At the HSE06 level, SrIrNiP$_{2}$ (space group I$\bar{4}$m2) shows a computed electronic band gap of 0.00 eV.